Computed values

interstitial atom of S sitting inside the free-standing TiS3 monolayer
functional: r²SCAN+rVV10+SOC
remark: the same atoms are lower as another defect; such values missed their lab check
double donor level (+2/+1) above E_v: -0.56 eV
double donor level (+2/+1) below E_c: 1.08 eV
CTL (+2/+1) w.r.t. vacuum: -6.15 eV
donor level (+1/0) above E_v: -0.01 eV
donor level (+1/0) below E_c: 0.53 eV
CTL (+1/0) w.r.t. vacuum: -5.59 eV

bixbyite In2O3 (Ia-3, no. 206), oxygen–gallium complex (O_i–Ga_In), charge +2, on the In site with 6 O at 2.13 to 2.23 Å, atom: Ga with 5 O at 1.89 to 2.01 Å, part of the defect
functional: r²SCAN ΔSCF
remark: such values missed their lab check, which had only other elements
Ga 2p binding energy minus that of gallium substituting for indium in charge state 0: 1.31 eV
initial-state term of ΔE_B(Ga 2p) (reference: Ga on the In site, defect charge 0): 1.34 eV
final-state relaxation contribution to the Ga 2p BE shift (reference: Ga on the In sublattice at charge 0): -0.03 eV

amorphous multicomponent oxide with In, Ga and Zn cations in a mole ratio of 1:3:6, O atom (bonded to 1 Ga and 3 Zn; 3.55 Å from the defect) at interstitial H (charge -1; as H on metal; nearest metals Ga at 1.6 Å, Ga at 2.3 Å, Zn at 2.6 Å, Zn at 3.1 Å and Zn at 3.3 Å)
functional: LAK on r²SCAN geometries
remark: such values missed their lab check; a learned potential made the glass; usually not the lowest form at this charge
¹⁷O quadrupolar coupling constant C_Q: 1.21 MHz

TiN (Fm-3m, no. 225), (223) facet, unreconstructed stepped surface with N-terminated (111) terraces, edge termination ranked second in stability by PBEsol at midpoint chemical potentials, minimum coordination number 3 (on Ti), N-deficient by 1.3 atoms per period vs. bulk and terraces
functional: LDA on rescaled PBEsol geometries
remark: not checked against measurements
work function: 5.09 eV
observed: TiN (Fm-3m): work function 4.5 eV

amorphous InGaZnO4, Ga atom (bonded to 4 O at 1.83 to 1.92 Å), defect-free, quenched sample 2
functional: r²SCAN with semicore states
remark: such values missed their lab check; a learned potential made the glass
⁷¹Ga quadrupole coupling C_Q (eQV_zz/h): 31.2 MHz

fluorinated m-HfO2(-111) (18.3 F/nm²) with adsorbed HfI4, coverage 0.76 per nm², reacted: split into HfI3 (on F) and I (on Hf), 1 Hf-I bond opened
functional: ωB97M-V//r²SCAN+rVV10
remark: not checked against measurements; the surface is metastable, as it has a lower form; other products may be lower
reactive adsorption energy E_ads vs. gas-phase adsorbate (more negative = stronger binding): -1.71 eV

sinoite (Si2ON2), substitutional antimony on the silicon site (SbSi)
functional: DD-RSH-CAM
remark: a charge may not be stable; this method missed its lab check on levels
PL FWHM (300 K, hole capture, initial charge 0): 0.91 eV

the reaction cyclo[CCH(O)CHCHCH]* + O* → cyclo[CCCH(O)CHCH]* + OH* on Ru(10-15)
functional: optB88-vdW//rev-vdW-DF2
remark: the same calculation in rev-vdW-DF2 missed its lab check
activation energy relative to the separately adsorbed reactants: 1.62 eV